First-principles data

GGA-PBE run on chalcopyrite zinc tin arsenide, (110)-oriented surface, 8.3-Å-thick slab finished: electron affinity = 4.39 eV
GGA-PBE run on rhombohedral thallium bismuth sulfide (No. 166), (11-20)-oriented surface, 8.3-Å-thick slab finished: electron affinity = 3.23 eV
HSEsol run on scandium nitride, slab cut parallel to the (001) plane, thickness ≈ 9 Å, Y substituted for the outermost Sc finished: electron affinity = 1.85 eV
HSE06@PBE run on α-quartz silica (No. 154), (0001)-oriented surface, 9.1-Å-thick slab finished: electron affinity = 4.22 eV; vs expt.: SiO2 (amorphous): electron affinity = 0.9 eV (300 K, approximate)
HSE06@PBE run on chalcopyrite CdGeP2 (I-42d), (110) surface, 4.0 Å film finished: electron affinity = 4.13 eV; vs expt.: CdGeP2 (chalcopyrite, I-42d): electron affinity = 3.98 eV
GGA-PBEsol run on wurtzite indium arsenide, (10-10)-oriented surface, 3.7-Å-thick slab finished: electron affinity = 3.69 eV; vs expt.: InAs (cubic, F-43m): electron affinity = 4.9 eV
GGA-PBEsol run on wurtzite AlN (P63mc), (10-10) surface, 13.5 Å film finished: electron affinity = 3.14 eV; vs expt.: AlN (wurtzite, P63mc): electron affinity = 1.9 eV (298 K)
r²SCAN run on orthorhombic Sn2SSe (No. 31), (100)-oriented surface, 8.2-Å-thick slab finished: electron affinity = 4.05 eV
r²SCAN run on wurtzite indium phosphide, (10-10)-oriented surface, 14.3-Å-thick slab finished: electron affinity = 3.88 eV; vs expt.: InP (zincblende, F-43m): electron affinity = 4.35 eV (300 K)
r²SCAN run on hexagonal lutetium oxide, (0001)-oriented surface, 17.3-Å-thick slab finished: electron affinity = 2.35 eV; vs expt.: Lu2O3 (Ia-3): electron affinity = 2 eV
HSE06@PBE run on SnO2 (P3221), (0001) surface, 10.6 Å film finished: electron affinity = 5.58 eV; vs expt.: SnO2 (rutile, P42/mnm): electron affinity = 4.5 eV (approximate, from conduction band minimum versus vacuum)
PBE+D3 run on Bi2Sb2Se3Te3 (Cm), sheet, 2 layers (remark: doubtful) finished: electron affinity = 5.13 eV